| Compound | System | Method | Remark | Initial-state chemical shift of the Ga 1s binding energy from its mean in the defect-free film [eV] | Initial-state Ga 1s core-level binding energy shift relative to the same atom in the defect-free structure [eV] |
|---|---|---|---|---|---|
| InGaZnO$_4$ (amorphous, quench rate = 3 K/ps) | Ga atom (bonded to 4 O; 3.74 Å from the defect) at interstitial H (charge -1; as a hydroxyl; nearest metals Ga at 2.6 Å, Ga at 2.6 Å, Zn at 3.1 Å, Zn at 3.1 Å and Zn at 3.2 Å) | r2SCAN | not checked against measurements; a learned potential made the glass; metals trap two of the electrons, and in HSE06 such forms are almost never as stable as charge +1; includes a lasting rearrangement of the glass; without the cell's charged background, about 0.2 eV higher per unit of positive charge; with the core hole its sign may differ | 0.33 | -0.08 |